DFT results

Formula	Case	Functional	Remark	Result
one-electron reduction of [WOF₃(OH)(H₂O)] to [WOF₃(H₂O)₂] in water with uptake of one H⁺	-	r2SCAN-D4/SMD//B3LYP-D4 with 12 explicit outer waters	the method's mean absolute error on like measurements is 0.30 V	E° vs SHE -0.74 V
amorphous mixed oxide of indium, gallium and zinc in the atomic proportions 3:2:1	O atom (bonded to 2 Ga and 1 Zn; 3.80 Å from the defect) at interstitial H (charge -1; as H on metal; nearest metals In at 1.8 Å, In at 1.9 Å, In at 2.7 Å, In at 3.0 Å and Zn at 3.2 Å)	r2SCAN	such values missed their lab check; a learned potential made the glass; usually not the lowest form at this charge	nuclear quadrupole coupling constant C_Q of ¹⁷O 5.45 MHz; η_Q 0.17
MgF2(110)	reaction Mg(acnac)* + F* + Hacnac(g) → Mg(acnac)2* + HF(g) (acnac = 4-iminopent-2-en-2-olate) at a top Mg atom (originally bonded to 5 F), 1.58 nm² cell	rev-vdW-DF2//r2SCAN+rVV10	not checked against measurements; a state may be metastable	reaction energy of ligand uptake 1.27 eV
theta-Al₂O₃	Hf(Al) defect, charge 0, spin 1/2, on the Al site with 6 O at a mean 1.93 Å, about Cs symmetry, nucleus: Al with 4 O at 1.76 to 1.79 Å, 3.0 Å from the atom with the most spin, mean of 2 alike	HSE06	the isotropic part lacks core polarization	²⁷Al isotropic hyperfine coupling constant 12.2 MHz; ²⁷Al anisotropic hyperfine constant b (A∥ = a + 2b) 5.57 MHz
the reaction HCOOH* → CHOH* + O* on Ir(211) precovered with 1.6 acac per nm²	1.82 nm² cell, acac: acetylacetonate	RPBE//rev-vdW-DF2	the layer rearranges into a lower form than its reference; the layer has a lower arrangement that the search missed; counts from the reactant's rearranged layer; the top may be too high, as its layer is in a higher form than the reactant's; the search may have missed a lower arrangement of the layer	energy barrier for the surface reaction from the adsorbed initial state 0.82 eV
OH-terminated m-HfO₂(1̄11) (terminal OH: 2.3 nm⁻², bridging OH: 2.3 nm⁻²)	surface Hf atom (bonded to 6 O, and to Si of the adsorbate; 1.8 Å below the adsorbate-free surface's top heavy atom) beside intact adsorbed SiF2, coverage 0.76 per nm²	r2SCAN on r2SCAN+rVV10 geometries	-	ground-state partial charge on Hf from Bader analysis 2.57 e; final-state partial charge on Hf from Bader analysis, including the charge of the core hole 2.62 e
a Ga vacancy near the interface of Al2SiO5 on GaN(0001)	1.5 Å into the GaN from interface 2, the N face, (000-1), of GaN against Al2SiO5, at a site bonded to 4 N	HSE06	one site in one model; the defect moves or rebonds away from this site; this method missed its lab check	isotropic hyperfine coupling constant A_iso of the 14N nucleus with the most spin density, charge state +4 37.0 MHz
amorphous Si₃N₄ with F and NH surface densities of 4.3 and 4.3 nm⁻², respectively	etch step (*N)3SiF + HF(g) + HF(g) → (*N)2SiF2 + *NH + HF(g) (HF breaking the Si-N back bond, with a second HF as the proton's relay), at the Si that starts bonded to F at 1.58, N at 1.73, N at 1.77 and N at 1.80 Å, whose 1.80 Å bond breaks, 1.16 nm² cell	r2SCAN+rVV10	its edge-sharing tetrahedra may be unusually reactive; one patch of a glass that a learned potential made; one site of one small amorphous model; the surface is metastable, as it has a lower form	ZPE correction to the reaction energy (separated reactants → separated products) 0.14 eV